Computed values

Formula & Space group & System & Functional & Remark & Electron affinity [eV] & experimental value \\
\hline
LiSbO$_{2}$ & P4mm & two-dimensional structure, 2 monolayers & rVV10 & doubtful & 3.50 & - \\
ordered W$_{0.5}$Mo$_{0.5}$Se$_{2}$ & Cc & two-dimensional structure, 1-layer slab & HSE06@PBE & - & 3.22 & - \\
In$_{2}$CS(11$\bar{2}$0) slab & R3m & slab thickness = 7.7 Å & DFT (PBEsol) & - & 4.44 & - \\
GaAs & - & (110) film, about 10 Å thick, with P for the outermost As & DFT-LDA & - & 4.52 & - \\
Sb$_{2}$Se$_{3}$ & Pnma & two-dimensional structure, 2 monolayers & HSE06@PBE & - & 4.04 & Sb2Se3 (Pnma): electron affinity = 4.15 eV \\
TlGaAlP$_{3}$(010) slab & Imm2 & slab thickness = 6.0 Å & HSE06@PBE & - & 4.57 & - \\
ZnSe & - & (110)-oriented film, thickness: approx. 8 Å & hybrid DFT (HSE06) & - & 3.31 & - \\
BiSbS$_{3}$ & R3m & two-dimensional structure, 2 monolayers & PBE+D3(BJ) & doubtful & 5.18 & - \\
LiNbO3-type ZnGeO$_{3}$(11$\bar{2}$0) slab & R3c & slab thickness = 5.1 Å & DFT (PBE) & - & 5.33 & - \\
SnO$_{2}$ & - & (001)-oriented film, roughly 8 Å in thickness, outermost O sites occupied by Se & HSE06+D3(BJ) & - & 5.10 & - \\
In3Ga2As5 & Cm & (010) surface, 4.2 Å film & DFT (PBE) & - & 3.66 & - \\
GeSiN2O & P21 & (100) surface, 9.6 Å film & DFT (PBEsol) & - & 3.90 & - \\